Calculated properties

At the HSE06 on r2SCAN geometries level, an O atom (bonded to 2 Ga and 1 Zn; 3.94 Å from the defect) at an O vacancy (charge 0; the missing O was bonded to 3 In; nearest metals In at 1.7 Å, In at 1.9 Å, In at 2.0 Å, Zn at 3.1 Å and Zn at 3.4 Å) in amorphous InGaZnO$_{4}$ with a low mass density of 4.75 g cm⁻³ (remark: such values missed their lab check; a learned potential made the glass) shows a NQCC C_Q for ¹⁷O of 5.11 MHz.

According to r2SCAN ΔSCF on r2SCAN+rVV10 geometries, a Ga atom (in a molecule with no bond to the surface; bonded to 3 C) of intact adsorbed GaEt3 on CH$_{3}$-terminated amorphous SiO$_{2}$ (4.1 Si-CH$_{3}$ nm⁻²) (areal coverage of 0.69 per square nanometer) (remark: its lab check passed, but had no case like this; one small patch, and a learned potential made the glass; its calibration, in a metal, may not carry over) has a Ga 2p3/2 core-level binding energy (CLBE, from the surface's pre-adsorption vacuum level, aligned to one measured peak) of 1121.25 eV.

According to DFT (LDA), Ti,C-codoped wurtzite Al$_{0.67}$Sc$_{0.33}$N with 4.17% of the cation sites occupied by Ti and 4.17% of the anion sites by C (fully relaxed Al$_{30}$Sc$_{16}$Ti$_{2}$C$_{2}$N$_{46}$ supercell, one special quasi-random structure) (remark: the same calculation in r2SCAN+rVV10 missed its lab check) has an ordinary component of the high-frequency dielectric tensor, E ⊥ c of 5.71 and an ε$_{∞}$ parallel to c of 6.06.

According to hybrid DFT (HSE06), CuMgSn (space group F$\bar{4}$3m, No. 216) (remark: not checked against measurements) has a ρ₀λ product (constant mean free path approximation) of 10.7 ×10⁻¹⁶ Ω m².

At the TASK on r2SCAN geometries level, rhombohedral InGaZnO$_{4}$ (R3m) with Sb substituting for 11.1% of the In (1.4×10²¹ dopants per cm³) (crystal with separate Ga and Zn layers, neutral dopants in a periodic supercell, undoped r2SCAN lattice parameters, without SOC) (remark: not checked against measurements) shows a calculated mean energy of the Sb s level in the gap (above the valence band edge) of 1.75 eV, a calculated bottom of the Sb s level in the gap (above the valence band edge) of 1.45 eV, a calculated top of the Sb s level in the gap (above the valence band edge) of 1.82 eV, a filling of the Sb s level in the gap of 100 % and a share on Sb of the Sb s level in the gap of 32 %.

According to r2SCAN+rVV10, one Fe atom on free-standing monolayer 1H-WS2 with O in place of one S of the upper face (where it lands from above) (remark: this method missed its lab check) has a Δz from the sheet mid-plane (positive upward) of 2.64 Å.

At the HSE06-D3(BJ)//r2SCAN+rVV10 level, acetone adsorbed on amorphous Al2O3 with 7.2 OH per nm² (1.11 nm² cell) (remark: not checked against measurements; includes a surface proton's move; one patch of a glass that a learned potential made; the slab has a lower form) shows an adsorption energy for molecular (undissociated) adsorption, negative if favourable of -1.11 eV.

According to hybrid DFT (HSE06), a defect pair of an O monovacancy and Al replacing Hf in monoclinic HfO$_{2}$ (charge +2, spin 1/2, on the O site with 3 Hf at a mean 2.08 Å, about C1 symmetry, nucleus: Hf with 7 O at 2.03 to 2.26 Å, 4.32 Å from the atom with the most spin) (remark: the isotropic part lacks core polarization) has a ¹⁷⁷Hf A-tensor eigenvalue of smallest magnitude of 3.93 MHz, a hafnium-177 hyperfine interaction tensor eigenvalue with the middle absolute value of 4.02 MHz and a principal component of A(¹⁷⁷Hf) with the largest absolute value of 8.05 MHz.

According to RPBE, three-coordinated Si defect (2 × N, 1 × O neighbors) near the interface of Si(001) with Si$_{4}$O$_{5}$N$_{2}$ (1.9 Å into the amorphous Si4O5N2 from interface 1, total charge 0, reaction: Si-H + HCl → Si-Cl + H2) (remark: one path at one site in one model; not checked against measurements) has an activation energy of the forward reaction of 1.82 eV, an E$_{a}$,rev of 2.10 eV and a ΔE$_{rxn}$ of -0.28 eV.

At the LAK on r2SCAN geometries level, an H atom (of a hydroxyl; nearest O at 0.995 and 1.81 Å; its O has Ga at 1.93 Å (which has 4 O), Zn at 2.06 Å (4 O), Zn at 2.23 Å (5 O)) at an O vacancy holding two H (charge +2; as one H on metal and a hydroxyl; the missing O was bonded to 1 In, 1 Ga and 2 Zn; nearest metals In at 2.0 Å, Zn at 2.2 Å, Zn at 2.4 Å, Ga at 2.6 Å and Zn at 3.5 Å) in amorphous indium gallium zinc oxide with an atomic ratio of In:Ga:Zn = 1:1:2 (remark: such values missed their lab check, which had only other elements; a learned potential made the glass; includes a lasting rearrangement of the glass) shows an electric quadrupole coupling constant C_Q of the ²H nucleus of 0.207 MHz and an asymmetry parameter of the nuclear quadrupole interaction of 0.04.

According to transition-state theory on rev-vdW-DF2//r2SCAN+rVV10, the reaction GeCl4 → GeCl3* + Cl* on buckled-dimer p(2×2) phase of the clean (100) face of silicon (surface cell area 1.18 nm², p = 10 Pa) (remark: this method missed its lab check on sticking probabilities; a lower path may exist; a lower, reacted state exists) has an Arrhenius activation energy for reaction from the adsorbed state (250 °C) of 0.09 eV, a log k (base 10, k in s⁻¹) for the surface reaction from the adsorbed state at 250 °C of 11.5, a log10 of the backward rate constant (s⁻¹) at 250 °C of -13.4 and a base-10 logarithm of the reactive sticking coefficient, 250 °C of -0.9.

At the PBEsol on HSE06 geometries level, Al on Si's site next to interstitial O in 4H-SiC (space group P63mc) (4H polytype, charge 0, spin 1/2, on the quasi-cubic site of Si, about Cs symmetry, nucleus: Si with 4 C at 1.87 to 1.89 Å, 4.48 Å from the atom with the most spin, mean of 2 alike) shows a N↑ − N↓ in the atom's Voronoi cell of 0.009 electrons.

At the rev-vdW-DF2 level, AlH(CH$_{3}$)$_{2}$Cl(a) → AlH(CH$_{3}$)Cl(a) + CH$_{3}$(a), RhAl(110), Al/Rh termination (remark: this method puts whole depositions too far uphill; a bond is so stretched that an adsorbate may be little more than its pieces) shows a reaction energy for separately adsorbed reactants and products of -0.18 eV.

According to r2SCAN on r2SCAN+rVV10 geometries, reacted MgCp2 (split into C5H5Mg (on Cu) and C5H5 (on Cu)) on pristine copper (111) substrate (areal coverage of 1.14 per square nanometer) (remark: other products may be lower) has a surface work function in the presence of the adsorbate of 4.33 eV.

At the ωB97M-V//ωB97X-D3(BJ) level, gaseous ReF5 (name: rhenium pentafluoride) (remark: the singlet is spin-contaminated, so the true gap is probably about twice this) shows a S–T gap E$_{singlet}$ − E$_{triplet}$ (without ZPVE) of 0.37 eV.

At the DFT (r2SCAN) level, W replacing Cu in Al$_{2}$Cu (space group I4/mcm, No. 140) shows a relaxation volume in a 192-site supercell of 11.0 Å³, a separation between the defect atom and its nearest Cu neighbour of 2.48 Å and a Bader charge of the W defect atom of -3.60 e.

According to DD-PBE0, interstitial O in amorphous In-Ga-Zn-O with an In:Ga:Zn atomic ratio of 3:1:1 (at a site where it rests at charge 0 as a peroxide ion, with O bonded to In at 2.16 Å, In at 2.19 Å, and O bonded to In at 2.16 Å, In at 2.19 Å, Zn at 2.48 Å, Fermi level at the conduction band minimum, against ½O2) (remark: a learned potential made the glass; not checked against measurements, and a related check on crystals missed; one site in one model) has a formation energy in charge state 0 of 0.94 eV and a formation energy in charge state -2 of -1.00 eV.

At the DFT (r2SCAN) level, the C-N interstitial pair in Ir (space group Fm$\bar{3}$m, No. 225) (108 atoms in the defect-free supercell) (remark: not checked against measurements; may not be converged with the cell's size; only an order of magnitude, with no vibrational entropy) shows a log10 of the equilibrium association constant K = [XY]/([X][Y]) in dilute solution at 100 °C (pair and free-solute concentrations per host atom) of 1.8 and a log10 of the equilibrium association constant K = [XY]/([X][Y]) in dilute solution at 400 °C (pair and free-solute concentrations per host atom) of 1.5.

At the ωB97M-V/SMD//B3LYP-D4 level, the fifth transition state in the aqueous cleavage of the Si-N bond of Si(NH2)3-NH2 (a cluster model of silicon nitride) by water (helped by H2PO4⁻) (3 further explicit waters, etchant at 1 mol/L, associative path; at this point: 2 H transfers) shows a Wiberg bond index of the Si–N bond to the leaving group of 0.57, a central Si atomic charge (IAO) of 1.71 e and an IAO atomic charge on the departing N atom of -0.89 e.

According to DFT (r2SCAN), the (20-21) twin boundary in WC-type TaN (remark: not checked against measurements) has a work of separation of the perfect crystal along the grain boundary planes of 6.26 J/m².

According to rev-vdW-DF2, an ordered monolayer of the thiol C11H24OS (R-SH → RS* + ½ H2, R = 11-hydroxyundecyl) on clean (100) facet of TiN (molecular coverage 4.48 nm⁻², 2 per periodic cell) (remark: not checked against measurements) has an energy change per molecule on reaction of the gas with the uncoated surface (negative if energy is released) of -2.15 eV, a grafting energy per unit area from the vapour onto the ungrafted surface (negative = favourable) of -9.7 eV/nm² and a surface work function prior to functionalisation of 3.19 eV.

At the hybrid DFT (HSE06) level, Pca2₁ Hf$_{0.25}$Zr$_{0.75}$O$_{2}$ with 3.12% Sr on cation sites, compensated by vacancies on 1.56% of O sites (fully relaxed Zr$_{24}$Hf$_{7}$SrO$_{63}$ supercell, one special quasi-random structure) (remark: not checked against measurements) shows a calculated bandgap (counting any defect levels) of 5.14 eV.

According to r2SCAN+rVV10, zinc blende Al$_{0.75}$Sc$_{0.25}$N doped with 12.5% Lu on the cation sites (fully relaxed Al$_{30}$Sc$_{12}$Lu$_{6}$N$_{48}$ supercell, one special quasi-random structure) (remark: the same calculation in HSE06 missed its lab check) has a calculated bandgap (counting any defect levels) of 3.07 eV.

At the r2SCAN-D4//ωB97X-D3(BJ) level, an intermediate in the gas-phase exchange of ligands between MoO$_{2}$F$_{2}$ and BH$_{3}$ to give MoH(O)$_{2}$F and BH$_{2}$F (singlet, both breaking and forming bonds present) (remark: not checked against measurements) shows a ΔH_298 with respect to the isolated reactants of -64.9 kJ/mol.